[r2SCAN] Y3Ge3Si2 [P-62m]: Y 4d contribution to N(EF) in states per eV per Y atom = 0.60, Ge 4s contribution to N(EF) in states per eV per Ge atom = 0.073, Ge 4p contribution to N(EF) in states per eV per Ge atom = 0.31, Si 3p contribution to N(EF) in states per eV per Si atom = 0.22